- Ru(C2H5)Cl3* → RuCl3* + C2H5* on Ru(0001): rev-vdW-DF2 (remark: this method missed its lab check; further bonds break past the saddle) activation barrier from the adsorbed reactant 0.56 eV